DFT results

BrCs₂KO (P4/mmm)
functional: HSE06 hybrid DFT
formation energy from the elements: -1.3 eV per atom

Cd₄PbSeTe₄ (I4/mmm)
functional: DFT (PBEsol)
formation energy from the elements: -0.3 eV per atom

Nb2W2CN (I-4m2)
functional: DFT-LDA
remark: doubtful: it includes the strain energy of another functional's geometry
formation energy from the elements: -0.6 eV per atom

CoGeHfMn (F4̄3m)
functional: RPA@r2SCAN
formation energy from the elements: -0.3 eV per atom

Bi₂La₃Te (Immm)
functional: SG4
formation energy from the elements: -1.3 eV per atom

BO₄Ta (F4̄3m)
functional: DFT-LDA
formation energy from the elements: -2.8 eV per atom

CaIrRuSi₂ (I4̄m2)
functional: revTPSS
formation energy from the elements: -0.8 eV per atom

ordered Zn₀.₂₅Hg₀.₇₅Se (I4̄2m)
functional: PET-MAD-S 1.6+D3(BJ) (machine-learned potential)
formation energy from the elements: -0.4 eV per atom

CdCo₄Hf₂ZnZr₂ (C2)
functional: HSE06 hybrid DFT
formation energy from the elements: 0.0 eV per atom

Ag₅Al (P6̄2m)
functional: HSE06 hybrid DFT
remark: doubtful: it includes the strain energy of another functional's geometry
formation energy from the elements: 0.0 eV per atom

I₃K₂Na (Immm)
functional: rSCAN
remark: doubtful: it includes the strain energy of another functional's geometry
formation energy from the elements: -1.7 eV per atom

TaTi2Fe3Co3Si3 (Imm2)
functional: r2SCAN meta-GGA
formation energy from the elements: -0.5 eV per atom

MoNV₂ (P4/nmm)
functional: DFT-LDA
remark: doubtful: it includes the strain energy of another functional's geometry
formation energy from the elements: -0.5 eV per atom

GeLiNO (R3m)
functional: DFT-LDA
formation energy from the elements: -1.4 eV per atom

CuSc₂Zr₂ (I4/mmm)
functional: HSE06 hybrid DFT
remark: doubtful: it includes the strain energy of another functional's geometry
formation energy from the elements: -0.1 eV per atom

Sc4NbV3Si4 (I-42m)
functional: r2SCAN meta-GGA
formation energy from the elements: -0.7 eV per atom